DFT results

Formula & Symmetry & Theory & Remark & Magnetic moment [μB/atom] \\
\hline
Ho3RuC4 & No. 12 & DFT (r2SCAN) & 4f moments left out & 0.00 \\
MnAg$_6$Cl$_{12}$ & R-3, no. 148 & r2SCAN+rVV10 & the magnetic order is undecided & 0.07 \\
Bi4Te2Se & R-3m & r2SCAN+D4 & - & 0.00 \\
Co$_2$CaAs$_2$ & I4/mmm, no. 139 & DFT (r2SCAN) & - & 0.33 \\
Co$_{12}$Na$_2$Si$_7$ & P-6, no. 174 & DFT (r2SCAN) & - & 0.00 \\
Tl2ZnSnTe4 & No. 121 & r2SCAN+rVV10 & - & 0.00 \\
Ga$_2$SiO$_5$ & I4$_1$/amd, no. 141 & DFT (r2SCAN) & - & 0.00 \\
Ga$_2$Zr$_3$ & P4/mbm, no. 127 & DFT (r2SCAN) & - & 0.00 \\
Cu$_3$CaS$_3$ & R-3, no. 148 & DFT (r2SCAN) & - & 0.00 \\
Ti$_3$Ca$_2$O$_8$ & C2/m, no. 12 & hybrid DFT (HSE06) & - & 0.00 \\
CdMg$_3$O$_4$ & Cmmm, no. 65 & hybrid DFT (HSE06) & - & 0.00 \\
ZnKP & P6$_3$/mmc, no. 194 & DFT (r2SCAN) & - & 0.00 \\
Nb$_2$Zr$_3$Ge$_3$ & P6$_3$/mcm, no. 193 & DFT (r2SCAN) & - & 0.00 \\
InScS$_3$ & R3m, no. 160 & optB86b-vdW & - & 0.00 \\
β-ditantalum nitride & - & DFT (r2SCAN) & - & 0.00 \\
LaTiO2N & I212121 & DFT (r2SCAN) & - & 0.00 \\
PtTeBr$_2$ & P-1, no. 2 & r2SCAN+rVV10 & - & 0.00 \\
Mn5Ga2Si & I4/mmm & DFT (r2SCAN) & the magnetic order is undecided & 0.84 \\
alpha-europium(II) metaborate & - & DFT (r2SCAN) & the magnetic order is undecided & 1.00 \\
Mn$_5$Ge & Cmmm, no. 65 & DFT (r2SCAN) & the magnetic order is undecided & 0.40 \\
chalcopyrite lithium indium telluride & I-42d, no. 122 & hybrid DFT (HSE06) & - & 0.00 \\
Sc$_5$BSe$_4$ & I4/m, no. 87 & r2SCAN+rVV10 & - & 0.00 \\
Zn$_4$Te$_3$S & R3m, no. 160 & DFT (r2SCAN) & - & 0.00 \\
Ti2Nb2C3 & R-3m & DFT (r2SCAN) & - & 0.00 \\